Calculated properties

Compound, Symmetry, System, Functional, Remark, Result
Sr4Sb2N, -, "(100)-oriented slab, slab thickness of about 10 Å, indexed in the ordered cell, Sb atoms nearest the surface replaced with P", HSE06, -, density of states within about 0.2 eV of the Fermi level 0.826 states/eV per atom
NbVB, I4/mmm, "neutral Nb vacancy, 30-atom cell, from the pure elements", PET-OMat-S (machine-learned potential), -, formation energy 5.3 eV
H6NC2OCl, #11, "P replacing C (P_C) (next to 3 H), on 1 of 8 sublattice sites", LDA, -, net spin moment of the cell 1 μB; largest spin moment on one atom 0.456 μB
LiCdInTeSe2, #1, -, HSE06, -, volume 29 Å³/atom
K2CdCl4, #12, -, optB88-vdW, -, calculated smallest direct gap 3.815 eV
AlBNP, #160, "neutral B vacancy (V_B), 64-atom simulation cell", HSE06+D3(BJ), doubtful, calculated widest gap near the Fermi level 0.404 eV; net spin moment of the cell 0.500 μB; largest spin moment on one atom 0.074 μB
Y4PdZn2Al, -, "(10-10)-oriented slab, thickness ≈ 7 Å, indexed as {211} in the underlying cubic cell", vdW-DF2, -, density of states within about 0.2 eV of the Fermi level 0.925 states/eV per atom
VTe5, #63, "free-standing 2D crystal, 1L", HSE06+D3(BJ), doubtful, spin polarisation near the Fermi level 50.01 %
Ba8Pt3S, #166, "Sr replacing Ba (Sr_Ba) (next to 2 Pt and 1 S), x_Sr = 3.12%", HSEsol, -, density of states within about 0.4 eV of the Fermi level 0.591 states/eV per atom
ordered Cd0.8Zn0.2S0.8Te0.2(0 1 0) surface, #44, 8.3 Å thick film, LDA, -, ionization energy 5.3 eV
Sr2Zn3Ga4Ge, #115, -, r²SCAN, -, lattice constant a 4.359 Å; lattice constant c 10.76 Å
Ce2O2S(11-20) surface, #164, 7.8 Å thick film, PBEsol, -, surface energy 1.1 J/m2
Ta3W4Mo2(10-10) surface, #164, 7.8 Å thick film, EAM (force field), -, surface energy 2.7 J/m2
TiPtSi2, #31, -, r2SCAN+SOC, -, density of states within about 0.2 eV of the Fermi level 0.382 states/eV per atom
V3PtRh4, #38, -, r²SCAN, -, mean distance from Pt to its 12 nearest neighbours 2.681 Å
Sn5Ge2Si5, P3m1, "neutral Si-on-Ge antisite (site 2 of 2), 36-atom cell, from the pure elements", LDA, doubtful: it includes the strain energy of another functional's geometry, formation energy 0.2 eV